{"formula": "Hf1 Mn2 Se6", "sg": "C2/m, monoclinic", "xc": "r²SCAN+rVV10", "formation energy from the elements [eV atom⁻¹]": -0.95}
{"formula": "Y2TaRh4Ge3", "sg": "P-4m2", "xc": "r2SCAN", "minimum Rh–Ge interatomic distance [Å]": 2.45, "minimum Ta–Rh interatomic distance [Å]": 2.54, "minimum Y–Ge interatomic distance [Å]": 3.12}
{"formula": "Co2 Cr1 Ti3", "sg": "Cmmm, orthorhombic", "xc": "r2SCAN", "mean Bader charge on titanium atoms [e]": 1.19, "mean Bader charge on chromium atoms [e]": -0.84, "mean Bader charge on cobalt atoms [e]": -1.37}
{"formula": "Au1 Pd4 Pt4", "sg": "I4/mmm, tetragonal", "xc": "r2SCAN", "net spin moment [μ_B/atom]": 0.32}